bare ruthenium(0001), reaction Ru(EtCp)2 → C14H17Ru* + H* (by C-H scission; Ru(EtCp)2 = bis(ethylcyclopentadienyl)ruthenium) at a full inhibitor layer of benzoic acid (bound by PhCOOH → C7H5O2* + ½ H2; 1.9 per nm²), less one molecule per cell,, 1.57 nm² slab cell, gas phase at 10 Pa
functional: transition-state theory on rev-vdW-DF2//r2SCAN+rVV10
remark: not checked against measurements; an unconfirmed saddle; the inhibitors move aside, over an unknown barrier; with estimated vibrations
Arrhenius activation energy referenced to the adsorbed state at 250 °C: 0.99 eV
log10[k(250 °C)/s⁻¹] for the adsorbed precursor state reacting: 3.6
base-10 logarithm of the reactive sticking coefficient, 250 °C: 0.0